First-principles data

A neutral V_Fe center (next to 8 Fe and 4 Pt) in Fe₁₂Pt₃Pd (I4/mmm, no. 139) (32-atom simulation cell) was studied in DFT-PBEsol, where its density of states within about 0.4 eV of the Fermi level equals 1.138 states/eV per atom, its spin polarisation near the Fermi level equals -35.27 %, its net spin moment of the cell equals 63.39 μB and its largest spin moment on one atom equals 2.750 μB.
A (110) slab of AgCu₂Al₃ (P2/m, no. 10) (4.8 Å thin film) was studied in DFT-PBEsol, where its surface energy equals 0.9 J/m2.
Within LDA+SOC, the (0001) surface of Mg3Au (P63/mmc) (4.3 Å film) is found to have a theoretical band gap of 0.0 eV.
A (110) slab of MgLaAuAl (F-43m, no. 216) (7.6 Å thin film) was studied in optB88-vdW (remark: doubtful: it includes the strain energy of another functional's geometry), where its surface energy equals 0.9 J/m2.
A sheet of Al2TeSe (R3m) (4 layers) was studied in PBE+D3(BJ), where its theoretical smallest direct gap equals 1.419 eV.
A Cl_O center (6-fold site) in BaSrTi₂O₆ (BST 50/50) (R3m, no. 160) (8.33% Cl substitution) was studied in DFT-PBE, where its theoretical widest gap near the Fermi level equals 1.832 eV and its theoretical gap between filled and empty levels equals 0.000 eV. In the lab, Ba0.5Sr0.5TiO3 (alloy, Pm-3m) shows an optical gap of 3.2 eV (film, spin-coated at 8000 rpm on Si, annealed at 850 C, Tauc plot from reflectance).
The (110) surface of Heusler Co2MnSi (Fm-3m) (3.9 Å film) was studied in DFT-PBE, where its net moment equals 1.1 μB/atom.
Within DFT-PBE, TiC₂O₆ (C222, no. 21) is found to have an energy of formation of -1.4 eV/atom.
A (0001) slab of alpha-gallia (11.2 Å thin film) was studied in DFT-PBEsol, where its mean distance to the nearest neighbour equals 1.889 Å, its distance between the film's outermost nuclei equals 9.143 Å and its shortest distance between two atoms equals 1.782 Å.
Within DFT-r2SCAN, Mo₂WC₃ (R32, no. 155) is found to have a density of states within about 0.4 eV of the Fermi level of 0.185 states/eV per atom.
Within PET-MAD-S 1.6 (machine-learned potential), a (11-20) slab of VBGe₂ (P3m1, no. 156) (5.4 Å thin film) is found to have a surface energy of 0.6 J/m2.
Within DFT-PBE, a neutral C-on-N antisite in Nb2CN (Pmmn) (32-atom cell, from the pure elements) (remark: doubtful: it includes the strain energy of another functional's geometry) is found to have a defect formation energy of 1.1 eV.